Within PET-OMat-S (machine-learned potential), rock-salt CdTe in Fm-3m is found to have a bulk modulus of 42 GPa. Measurements on it find a bulk modulus of 68.7 GPa (6-coordinate, high-pressure phase).